DFT results

a free-standing (110) film of 4 cation layers cut from rutile (P42/mnm) SnO2, 2×1 cell, with 2 × (O replaced by 2 F) on each face per 43 Å² cell by one-shot HSE06 on r2SCAN+rVV10 orbitals and geometries (remark: not checked against measurements; a one-shot gap may be too wide; the k-mesh can miss a band edge) → electron affinity (mean of both faces) 7.61 eV, computed band gap (counting any surface states) 3.23 eV